[HSE] monoclinic hafnium oxide, Ti–vacancy complex (TiHf–VO), charge -1, spin 1/2, on the O site with 3 Hf at a mean 2.08 Å, about C1 symmetry, nucleus: Ti with 6 O at 2.04 to 2.41 Å, part of the defect and with the most spin (remark: transition-metal guests' couplings missed their lab check; much of the isotropic part may be the PAW potential's error; the orbital term is left out, and may be large): isotropic ⁴⁷Ti hyperfine coupling a = 25.8 MHz
[DD-PBE0 on HSE06 geometries] anatase (titanium dioxide), Sn-on-Ti substitution (SnTi), charge +1, spin 1/2, about C2v symmetry, nucleus: Ti with 6 O at 1.81 to 2.13 Å, 2.13 Å from the atom with the most spin, mean of 2 alike: isotropic ⁴⁷Ti hyperfine coupling a = 2.60 MHz, axial ⁴⁷Ti hyperfine coupling b (A∥ = a + 2b) = -0.15 MHz, quadrupole coupling eQVzz/h of ⁴⁷Ti = 27.6 MHz, net spin on the atom (in its Voronoi cell) = -0.021 electrons
[HSE] alpha-gallium nitride, Ti at an interstitial site (Ti(i)), charge +2, spin 1, about C3v symmetry, nucleus: Ti with 6 N at 2.12 to 2.34 Å and 6 Ga at 2.34 to 2.65 Å, part of the defect and with the most spin (remark: transition-metal guests' couplings missed their lab check; much of the isotropic part may be the PAW potential's error; the orbital term is left out, and may be large): isotropic ⁴⁷Ti hyperfine coupling a = 31.0 MHz
[DD-PBE0 on HSE06 geometries] 4H-silicon carbide (P6_3mc), Ti at an interstitial site (Ti(i)), 4H polytype, charge 0, spin 1, about Cs symmetry, nucleus: Ti with 6 C at 2.13 to 2.36 Å and 6 Si at 2.20 to 2.46 Å, part of the defect and with the most spin (remark: transition-metal guests' couplings missed their lab check; the ground state is unsure; much of the isotropic part may be the PAW potential's error; the orbital term is left out, and may be large): isotropic ⁴⁷Ti hyperfine coupling a = 16.2 MHz
[DD-PBE0 on HSE06 geometries] β-silicon nitride, Ti at an interstitial site (Ti(i)), charge +2, spin 1, about S6 symmetry, nucleus: Ti with 6 N at 2.39 Å, part of the defect and with the most spin (remark: transition-metal guests' couplings missed their lab check; much of the isotropic part may be the PAW potential's error; the orbital term is left out, and may be large): isotropic ⁴⁷Ti hyperfine coupling a = 38.7 MHz
[DD-PBE0 on HSE06 geometries] tetragonal strontium titanate (I4/mcm), Cu-on-Ti substitution (CuTi), charge -2, spin 1/2, about C1 symmetry, nucleus: Ti with 6 O at 1.86 to 2.06 Å, 3.84 Å from the atom with the most spin, mean of 2 alike (remark: hardly checked against measurements for such a metal; some of the distortion may be the host's own): isotropic ⁴⁷Ti hyperfine coupling a = -6.57 MHz, axial ⁴⁷Ti hyperfine coupling b (A∥ = a + 2b) = -0.94 MHz
[HSE] C (Fd-3m), Ti on C's site, charge -1, spin 1/2, about D2d symmetry, nucleus: Ti with 12 C at 1.85 to 2.58 Å, part of the defect and with the most spin (remark: transition-metal guests' couplings missed their lab check; much of the isotropic part may be the PAW potential's error; the orbital term is left out, and may be large): isotropic ⁴⁷Ti hyperfine coupling a = 21.3 MHz
[HSE] diamond cubic silicon (Fd-3m), Ti at an interstitial site (Ti(i)), charge +2, spin 1, about C3v symmetry, nucleus: Ti with 10 Si at 2.48 to 2.81 Å, part of the defect and with the most spin (remark: transition-metal guests' couplings missed their lab check; much of the isotropic part may be the PAW potential's error; the orbital term is left out, and may be large): isotropic ⁴⁷Ti hyperfine coupling a = 17.5 MHz